DFT results

Calculations on tetragonal Ti2V2Mn(110) surface [No. 139] (8.5 Å thin film) with v2-sregTM yield an average DOS within approximately ±0.2 eV of the Fermi level of 1.459 states/eV per atom. With DFT (r2SCAN), we obtain for orthorhombic BaAg(010) surface [No. 62] (7.3 Å thin film) an average DOS within approximately ±0.2 eV of the Fermi level of 0.693 states/eV per atom.